At the LAK on r²SCAN geometries level, a Ga atom (bonded to 4 O; 2.38 Å from the defect) at an O vacancy (charge +2; the missing O was bonded to 3 Ga; nearest metals Ga at 1.8 Å, Ga at 2.3 Å, Ga at 2.4 Å, Ga at 2.5 Å and In at 3.5 Å) in non-crystalline In-Ga oxide of metal composition In:Ga = 1:5 (remark: such values missed their lab check; a learned potential made the glass) shows a quadrupole coupling C_Q of ⁷¹Ga of -16.9 MHz. At the LAK on r²SCAN geometries level, a Ga atom (bonded to 4 O at 1.79 to 1.91 Å) in non-crystalline In-Ga oxide of metal composition In:Ga = 1:2 (defect-free, melt-quenched sample 8) (remark: such values missed their lab check; a learned potential made the glass; the sign means little, as η is near 1) shows a quadrupole coupling C_Q of ⁷¹Ga of 11.8 MHz. According to r²SCAN with semicore states, a Ga atom (bonded to 5 O at 1.81 to 2.00 Å) in a-InGaZnO (In:Ga:Zn = 2:3:1) (defect-free, melt-quenched sample 3) (remark: such values missed their lab check; a learned potential made the glass) has a quadrupole coupling C_Q of ⁷¹Ga of -13.3 MHz. At the r2SCAN meta-GGA level, a Ga atom (bonded to 4 O; 3.17 Å from the defect) at an O vacancy holding one H (charge -1; as H on metal; the missing O was bonded to 3 Ga; nearest metals Ga at 1.9 Å, Ga at 2.0 Å, Ga at 2.5 Å, Ga at 2.9 Å and Zn at 3.0 Å) in non-crystalline Ga-Zn oxide of metal composition Ga:Zn = 5:1 (remark: such values missed their lab check; a learned potential made the glass; metals trap two of the electrons; includes a lasting rearrangement of the glass; the sign means little, as η is near 1) shows a quadrupole coupling C_Q of ⁷¹Ga of 11.0 MHz and a field-gradient asymmetry η of 0.94.